Calculated properties

compound & space group & method & result \\
\hline
defect spinel O$_{8}$Ti$_{3}$Zn$_{2}$ & - & r2SCAN meta-GGA & high-frequency dielectric constant ε$_{∞}$ 4.94; lattice contribution to the static dielectric constant 17.9; refractive index 2.22; birefringence δ 0.000; sub-bandgap reflectance 0.144; optical polarizability 19.9 Å³ per formula unit \\
C$_{14}$H$_{14}$CoN$_{2}$O$_{8}$ & P$\bar{1}$ & HSE06 hybrid DFT & high-frequency dielectric constant ε$_{∞}$ 3.23; refractive index 1.80; birefringence δ 0.606; sub-bandgap reflectance 0.081; optical polarizability 34.6 Å³ per formula unit \\